Calculated properties

formula	symmetry	case	method	remark	result
(100)-oriented CrRh surface	Cmmm	5.7-Å-thick slab	DFT-PBEsol	-	mean density of states in a window of roughly ±0.2 eV centred on EF 1.219 states/eV per atom
K2TiF5	Immm	(100) surface, 6.0 Å film	DFT-r2SCAN	-	average distance from each atom to its closest neighbor 2.104 Å; distance between the top and bottom atomic planes of the slab 4.112 Å; smallest interatomic separation 1.901 Å
Ca3Au2Zn2Sb4	P-3m1	neutral Ca vacancy (12-fold site), 44-atom cell, from the pure elements	DFT-r2SCAN	doubtful	formation energy 2.9 eV
MgMoF6	R-3	neutral Mg on the Mo site, relative to the pure elements, supercell of 32 atoms	DFT-r2SCAN	doubtful: it relaxed to a cell whose proportions differ from the given one's by over 8%	formation energy -0.1 eV
TaNb2Si2Ge4	P1	-	DFT-PBEsol	-	V/N 15 A^3/atom
Ga2SnTe	I-42d	(110) surface, 8.7 Å film	PET-OMat-S (machine-learned potential)	-	surface energy γ 0.4 J/m^2
Au5SiSb	P4/mmm	Pt substituting for Au (12-fold site), 1 in 20	DFT-r2SCAN	-	mean density of states in a window of roughly ±0.4 eV centred on EF 0.269 states/eV per atom
(001)-oriented TiSnS4 surface	P21/c	12.2-Å-thick slab	DFT-HSE06	-	valence band maximum below the vacuum level 5.9 eV